wurtzite GaN (P63mc), Be on Ga's site next to Mg on Ga's site, charge -1, spin 1/2, about C1 symmetry, nucleus: Be with 4 N at 1.79 to 1.83 Å, part of the defect, 1.83 Å from the atom with the most spin by DD-PBE0 on HSE06 geometries -> ⁹Be Fermi contact parameter 4.35 MHz, axial component b of the beryllium-9 hyperfine tensor (A∥ = A$_{iso}$ + 2b) -0.90 MHz, beryllium-9 nuclear quadrupole coupling constant (NQCC) 0.40 MHz, integrated spin magnetization in the atom's Voronoi volume -0.003 electrons
AlN (aluminum nitride), beryllium–carbon complex (Be$_{Al}$–C$_{N}$), charge +1, spin 1/2, about Cs symmetry, nucleus: Be with 3 N at 1.68 to 1.71 Å and 1 C at 1.85 Å, part of the defect, 1.85 Å from the atom with the most spin by HSE06 (remark: this charge is never the stable one) -> ⁹Be Fermi contact parameter 1.55 MHz, axial component b of the beryllium-9 hyperfine tensor (A∥ = A$_{iso}$ + 2b) -0.65 MHz, beryllium-9 nuclear quadrupole coupling constant (NQCC) 1.12 MHz, asymmetry parameter η 0.64, integrated spin magnetization in the atom's Voronoi volume -0.003 electrons, spin-up minus spin-down s occupation in the atom's PAW sphere -0.001 electrons
B1 N1 (F-43m, cubic), beryllium–carbon complex (Be$_{B}$–C$_{N}$), charge -1, spin 1/2, about C3v symmetry, nucleus: Be with 3 N at 1.63 Å and 1 C at 1.82 Å, part of the defect, 1.82 Å from the atom with the most spin by HSE06 -> ⁹Be Fermi contact parameter -15.5 MHz, axial component b of the beryllium-9 hyperfine tensor (A∥ = A$_{iso}$ + 2b) -4.56 MHz, beryllium-9 nuclear quadrupole coupling constant (NQCC) 1.17 MHz, asymmetry parameter η 0.00, integrated spin magnetization in the atom's Voronoi volume 0.147 electrons, spin-up minus spin-down s occupation in the atom's PAW sphere 0.011 electrons
4H-SiC, beryllium–beryllium complex (Be$_{Si}$–Be$_{Si}$), 4H polytype, charge -1, spin 1/2, on the hexagonal site of Si and the hexagonal site of Si, about C1 symmetry, nucleus: Be with 3 C at 1.73 to 1.89 Å, part of the defect, 2.17 Å from the atom with the most spin by r2SCAN on HSE06 geometries -> ⁹Be Fermi contact parameter 4.01 MHz, axial component b of the beryllium-9 hyperfine tensor (A∥ = A$_{iso}$ + 2b) -1.53 MHz, beryllium-9 nuclear quadrupole coupling constant (NQCC) 1.27 MHz, integrated spin magnetization in the atom's Voronoi volume 0.062 electrons